Calculated properties

Formula & Symmetry & Case & Theory & Result \\
\hline
orthorhombic La$_3$Si$_2$N$_3$O$_4$ & Immm & - & PBE & harmonic average of the effective mass of holes over crystal directions 0.947 m0 \\
orthorhombic CdHgBe$_3$Se$_5$ & Imm2 & +1.2% uniaxial deformation along [100] & PBE & effective mass of electrons 0.14 m0 \\
tetragonal dilithium peroxide & P4$_2$/mmc & in the AgO lattice & r2SCAN & density of electronic states g(E) within roughly 0.2 eV on either side of the Fermi level 1.248 states/eV per atom; average Fermi velocity 2.197 10⁵ m/s \\
monoclinic NiMn$_6$SnO$_{12}$ & Cm & - & r2SCAN & magnetic moment per atom 1.10 Bohr magnetons per atom \\
orthorhombic Hf$_2$ZrTiN$_4$ & Pmm2 & +2% biaxial (001) strain at constant perpendicular cell length & PBE & computed band gap 0.00 eV \\
trigonal SnGe$_5$Si$_2$ & P3m1 & P3m1 ordering, 20% unlike pairs & SCAN & volume per atom 23.5 Å^3/atom \\
NbPF & P-6m2 & - & PBE+D3(BJ) & volume per atom 15.4 Å^3/atom \\
orthorhombic Ce$_2$SiGe & Pmn2$_1$ & - & SevenNet-l3i5 (machine-learned potential) & volume per atom 24.0 Å^3/atom \\